{"formula": "amorphous InGaZnO4 cooled from the melt at 3 K/ps", "case": "O atom (bonded to 2 In and 1 Zn; 3.92 Å from the defect) at an O vacancy holding one H (charge -1; as H on metal; the missing O was bonded to 2 In and 1 Zn; nearest metals Zn at 1.4 Å, Ga at 1.5 Å, In at 2.4 Å, Zn at 2.9 Å and Zn at 3.5 Å)", "xc": "HSE06 on r²SCAN geometries", "remark": "such values missed their lab check; a learned potential made the glass; metals trap two of the electrons, and in HSE06 such forms are almost never as stable as charge +1", "C_Q(¹⁷O) [MHz]": 4.87}